Calculated properties

formula; symmetry; theory; elastic stiffness constant C11 [GPa]; elastic stiffness constant C12 [GPa]; elastic stiffness constant C13 [GPa]; elastic stiffness constant C33 [GPa]; elastic stiffness constant C66 [GPa]
LaAuSb2; P4/nmm; vdW-DF-cx; 120; 53.6; 58.5; 90.8; 47.5